Task: estimate the M11-L result for LiVSe2 (space group R3m) (+1.5% biaxial strain in the (0001) plane) (remark: doubtful: the gap is so narrow that the bands may be inverted).
Answer: conduction-band effective mass 0.71 m_e

Task: estimate the OFR2 result for rhombohedral LaGaO3 (space group R-3c) (+3.6% shear strain between [0001] and [1-100]).
Answer: conduction-band effective mass 0.47 m_e

Task: estimate the revTPSS result for PbGaBO₄ (space group Pnma).
Answer: conduction-band effective mass 0.71 m_e

Q: What does GLLB-SC give for B8 magnesium telluride (+0.5% uniaxial deformation along [1-100])?
A: The conduction-band effective mass is 0.32 m_e.